{"compound": "palladium rhodium selenide PdRh2Se4", "space_group": "#227", "method": "hybrid DFT (HSE06)", "compression modulus [GPa]": 107}
{"compound": "W2CoPt intermetallic", "space_group": "#139", "method": "DFT-PBEsol", "compression modulus [GPa]": 315}
{"compound": "Cd4At7Cl", "space_group": "#1", "method": "DFT (r2SCAN)", "compression modulus [GPa]": 7}
{"compound": "Ta2VFe3 intermetallic", "space_group": "#194", "method": "PET-OMat-S (machine-learned potential)", "compression modulus [GPa]": 186}
{"compound": "ordered In0.5Al0.5B2N3", "space_group": "#156", "method": "DFT-PBEsol", "compression modulus [GPa]": 258}
{"compound": "ordered PbSi3.5Ge0.5", "space_group": "#8", "method": "PET-OMAD-S (machine-learned potential)", "compression modulus [GPa]": 66}
{"compound": "ordered Cd0.2Hg0.4Zn0.4Se", "space_group": "#119", "method": "Stillinger-Weber (force field)", "compression modulus [GPa]": 57}
{"compound": "HgZn2SeTe2", "space_group": "#8", "method": "DFT-PBEsol", "compression modulus [GPa]": 50}
{"compound": "yttrium scandium nitride Y2Sc5N7", "space_group": "#12", "method": "PET-MAD-S 1.6 (machine-learned potential)", "compression modulus [GPa]": 172}
{"compound": "CaZnO2", "space_group": "Pnma", "method": "MACE-MPA-0 (machine-learned potential)", "compression modulus [GPa]": 98}
{"compound": "ordered Ba1.5Sr0.5PdAg3Ga4", "space_group": "#42", "method": "PET-MAD-S 1.6 (machine-learned potential)", "compression modulus [GPa]": 58}
{"compound": "Fe3Ni7 intermetallic", "space_group": "#12", "method": "EAM (force field)", "compression modulus [GPa]": 280}